{"formula": "low-density amorphous InGaZnO4 (4.75 g/cm³)", "case": "In atom (bonded to 5 O at 2.08 to 2.23 Å), defect-free, melt-quenched sample 5", "xc": "HSE06 on r2SCAN geometries", "remark": "such values missed their lab check, which had only other elements; a learned potential made the glass", "quadrupole coupling C_Q of ¹¹⁵In [MHz]": 349}